Calculated properties

| Crystal | Symmetry | Case | Functional | Result |
|---|---|---|---|---|
| CaCo3CuB | P6/mmm | -1.5% biaxial strain in the (0001) plane | PBEsol | mean density of states in a window of roughly ±0.4 eV centred on E_F 1.097 states/eV per atom; electron spin polarization in an energy window around E_F -58.76 %; largest local magnetic moment (spin contribution) 0.845 Bohr magnetons; strain energy 3.486 meV per atom; mean in-plane stress σ_∥ (positive = tensile) -3.223 GPa |
| Sc6As4TeS | C2/m | +2% uniaxial strain along [001], other dimensions held | HSE06 | mean density of states in a window of roughly ±0.4 eV centred on E_F 0.290 states/eV per atom |